Calculated properties

We ran r2SCAN meta-GGA on the (10-13) facet of Cu3Ge2Sb (P63/mmc) and found that its surface energy σ is 0.65 J m-2.
When lithium vanadium disulfide (P63/mmc) is calculated with r²SCAN+rVV10, the density ρ is 3.40 g/cm³, the E_compound − E_competing phases is 56 meV atom⁻¹ and the cohesive energy is 4.50 eV/atom.
When In4Sn2Bi intermetallic (I4/mmm) is calculated with DFT (PBEsol), the ΔHf is 0.02 eV/atom.
We ran r2SCAN meta-GGA on Ca2Al2SnSi6O18(OH)2·2H2O (P21/c) and found that its B0 is 74 GPa.
We ran rev-vdW-DF2 on ZnHf2N2S2 (R-3m) and found that its ΔHf is -1.51 eV/atom.
We ran HSE06 hybrid DFT on thallium aluminum telluride (TlAl3Te5) (P213) and found that its calculated min. direct gap is 1.56 eV.
We ran r²SCAN+rVV10 on hafnium gallium antimonide (HfGaSb) (P4/nmm) and found that its net magnetization is 0.00 μB per atom.
When MgGeS2 (P-3m1) is calculated with HSE06+D3, the volume per atom is 17.9 Å³ per atom.
We ran r2SCAN meta-GGA on the (010) facet of yttrium tungstate (C2/c) and found that its ionization potential is 8.09 eV.
We ran r2SCAN meta-GGA on Ca6AgIn2 intermetallic (P42/mnm) and found that its B0 is 30 GPa.
We ran r2SCAN meta-GGA on the (110) surface of ZnGaGeN3 (Pna21) and found that its surface energy σ is 1.74 J m-2.
When the (301) surface of Pd2AgHg (I4/mmm) is calculated with r2SCAN meta-GGA, the electron work function is 4.53 eV.